formula & case & functional & remark & result \\
\hline
hydroxylated α-Al2O3(0001) with 15.3 bridging OH per nm² & reaction O-H* + O-La(OH)2* → (O)2La(OH)* + H2O (condensation; following O-H* + LaCp3 → O-La(C5H5)2* + CpH and then O-La(C5H5)2* + H2O → O-La(C5H5)(OH)* + CpH and then O-La(C5H5)(OH)* + H2O → O-La(OH)2* + CpH; the grafted La is bonded to one O and two OH of the surface), in-plane supercell area of 1.37 nm² & transition-state theory on rev-vdW-DF2//r2SCAN+rVV10 & not checked against measurements; the products lie above the transition state & log_10 of the elementary rate constant k in s⁻¹ for passage over the barrier at T = 100 °C 5.5; log_10 of the elementary rate constant k in s⁻¹ for passage over the barrier at T = 200 °C 7.0; log_10 of the elementary rate constant k in s⁻¹ for passage over the barrier at T = 300 °C 7.9; log_10 of the elementary rate constant k in s⁻¹ for passage over the barrier at T = 400 °C 8.6 \\
otherwise clean Ge(001)-2×1, strained by −3.0% in its plane & reaction SiH2* → SiH* + H* (decomposition of an adsorbed fragment; the group's H moves to a surface Ge atom that is bonded to its site) bridging neighbouring atoms of two dimers in one row (Ge and Ge), 2.41 nm² cell & transition-state theory on rev-vdW-DF2//r2SCAN+rVV10 & r2SCAN+rVV10 missed its lab check on barriers; a state with two lone dangling bonds may have a lower, spin-polarized form & log10 of the rate coefficient for crossing the barrier, in s⁻¹, at 300 °C 3.9; log10 of the rate coefficient for crossing the barrier, in s⁻¹, at 400 °C 5.3; log10 of the rate coefficient for crossing the barrier, in s⁻¹, at 500 °C 6.3 \\